PBEsol run on Hf₈Zn (space group I4/mmm) finished: average volume per atom = 21 Å3/atom